Computed values

## K2Cu2(SeO3)3 (C2/m)
r2SCAN+U results
shear elastic modulus: 28 GPa
elastic modulus: 72 GPa

## Rb4HgGa12Sb6P4 (I-43m)
HSE06 hybrid DFT results
calculated energy gap: 1.20 eV